pristine Al-O bond near the interface of amorphous Al₂O₃ on one-layer WSe₂, 1.8 Å into the amorphous Al2O3 from interface 1, total charge 0, reaction: among the atoms of Al-O + HF, a step that breaks Al-O and O-H and forms Al-F and O-H | HSE06+D3(BJ) (remark: one path at one site in one model; an end point may not be fully relaxed; may include a change elsewhere in the stack; not checked against measurements) | reaction energy (final less initial state) 0.67 eV
vacant O site near the junction of HfSiO₄ with the (001) surface of Si, 0.9 Å into the amorphous HfSiO4 from interface 1, the upper (001) face of Si against HfSiO4, total charge +1, reaction: among the atoms of Si-H-Si, a step that breaks Si-H and forms Si-Si, O-Hf and O-H | HSE06 (remark: one path at one site in one model; not checked against measurements) | reaction energy (final less initial state) -0.19 eV